Calculated properties

Q: What does DFT-r2SCAN give for ZrZn3 in P63/mmc?
A: The interband ε2 (3 eV) is 16 and the interband ε2 (5 eV) is 12.

Task: estimate the DFT-r2SCAN result for Zr2Ir5Ga in Pbam.
Answer: interband ε2 (0.5 eV) 52, interband ε2 (0.75 eV) 42, interband ε2 (1 eV) 34, interband ε2 (1.25 eV) 28, interband ε2 (1.5 eV) 26 and interband ε2 (2 eV) 22